rev-vdW-DF2 run on chain-C6 adsorbed on Al/Ir-terminated IrAl(110), chain-C6: a chain of bare carbon atoms finished: shortest C–Ir bond length between adsorbate and surface = 2.03 Å, shortest C–Al bond length between adsorbate and surface = 2.21 Å, d_max(C-C) within the adsorbate = 1.35 Å
rev-vdW-DF2 run on CHCHCCO on the (111) surface of iridium finished: shortest C–Ir bond length between adsorbate and surface = 2.04 Å, C–H bond length in the adsorbate = 1.10 Å, d_max(C-C) within the adsorbate = 1.48 Å, C–O bond length in the adsorbate = 1.20 Å
rev-vdW-DF2 run on ring-C6 adsorbed on Si-terminated IrSi(011) (axes b < a < c), ring-C6: a ring of bare carbon atoms finished: shortest C–Ir bond length between adsorbate and surface = 2.03 Å, shortest C–Si bond length between adsorbate and surface = 1.86 Å, d_max(C-C) within the adsorbate = 1.47 Å